r²SCAN+SOC run on trigonal HgBaSbH (P3m1, #156) finished: spin splitting ΔEVB = 0.00 meV, VB spin-splitting coefficient α = 0.14 eV Å, SOC-induced conduction-band spin splitting = 9 meV, coefficient α of the linear-in-k spin splitting in the conduction band = 1.7 eV Å